Simulation summary

According to a search for hops corrected in HSE06 (with a learned potential, which alone relaxed some or all structures), scheelite GdAsO4 (ion: H, by: interstitial, directions: 1) has a HSE06 migration barrier of interstitial H along the lowest-energy path of 0.29 eV.
At the r2SCAN+rVV10 level, ScTlTe2 (space group R-3m) shows a crystallographic density Dx of 6.73 g/cm^3, a ΔE vs. competing phases of -50 meV/atom and a cohesion energy of 3.97 eV atom⁻¹.
At the G0W0 with the Bethe-Salpeter equation (from r2SCAN) level, GaCdMgLiO4 (space group Pc) shows a calculated optical gap E_opt from G_0W_0 plus the Bethe-Salpeter equation of 4.22 eV, a lowest direct exciton energy (G0W0+BSE) of 4.24 eV and a calculated Eb of the optical-gap exciton of 0.35 eV.
According to HSE06 hybrid DFT, WZn3N4 (space group P6_3mc) has a calculated minimum direct energy gap of 4.04 eV and a crystallographic density Dx of 7.37 g/cm^3.
At the r2SCAN+rVV10 level, YIrC4N4 (space group I4/m) shows a shear modulus of 18 GPa and an E-modulus of 41 GPa.
According to r2SCAN+U, scaled to measurement, double perovskite HfMgLa2O6 has a Mn²⁺ emission energy (r2SCAN+U) of 1.64 eV.
At the r2SCAN+U level, Sn11Ni10K18O40 (space group P1) shows a maximum local moment m_max of 1.71 Bohr magnetons.
According to derived from HSE06, and from the study of self-trapping (r2SCAN+rVV10, with the carrier's self-interaction removed), with any spin-orbit correction, AsO2 (space group Pnma) has a calculated band gap (including any spin-orbit correction) minus the self-trapped hole level depth of 2.89 eV.
According to the study of doping limits (r2SCAN+rVV10, against HSE06's band edges), GaNaGeSe4 (space group I-4) has an EF − EV at the p-type doping limit of 1.03 eV.
At the r2SCAN+U+rVV10 level, the (001) surface of Na2Fe3O6 (space group P-1) shows an E_surf of 0.80 J/m².
At the r2SCAN meta-GGA level, the (01-12) facet of CuPd4Ni (space group P-3m1) shows a WF of 5.01 eV.
According to rev-vdW-DF2, Pb2Tl2S3 (space group R-3m) has a crystallographic density Dx of 7.70 g/cm^3 and a ΔE vs. competing phases of -2 meV/atom.